r2SCAN+rVV10 run on Gd₂GeCl₂ (space group No. 164), at 300 K finished: frequency below which phonons contribute 50% of κ_L = 55 cm⁻¹, frequency below which phonons contribute 90% of κ_L = 109 cm⁻¹
r2SCAN meta-GGA run on Ga₂SbP (space group No. 122), at 600 K finished: frequency below which phonons contribute 50% of κ_L = 49 cm⁻¹, frequency below which phonons contribute 90% of κ_L = 91 cm⁻¹
r2SCAN+rVV10 run on PtP₂S₆ (space group No. 146), at 300 K finished: frequency below which phonons contribute 50% of κ_L = 50 cm⁻¹, frequency below which phonons contribute 90% of κ_L = 87 cm⁻¹
r2SCAN+rVV10 run on Cs4Pa3US12 (space group Im-3m), at 300 K finished: frequency below which phonons contribute 50% of κ_L = 68 cm⁻¹, frequency below which phonons contribute 90% of κ_L = 117 cm⁻¹
r2SCAN meta-GGA run on Cd₂GeSiP₄ (space group No. 82), at 300 K finished: frequency below which phonons contribute 50% of κ_L = 35 cm⁻¹, frequency below which phonons contribute 90% of κ_L = 72 cm⁻¹
r2SCAN meta-GGA run on half-Heusler NiYSb, at 600 K finished: frequency below which phonons contribute 50% of κ_L = 95 cm⁻¹, frequency below which phonons contribute 90% of κ_L = 141 cm⁻¹
r2SCAN meta-GGA run on Sr5V3O12(O2) (space group P63/m), at 300 K finished: frequency below which phonons contribute 50% of κ_L = 55 cm⁻¹, frequency below which phonons contribute 90% of κ_L = 235 cm⁻¹
r2SCAN meta-GGA run on ZnHgS₂ (space group No. 31), at 300 K finished: frequency below which phonons contribute 50% of κ_L = 38 cm⁻¹, frequency below which phonons contribute 90% of κ_L = 119 cm⁻¹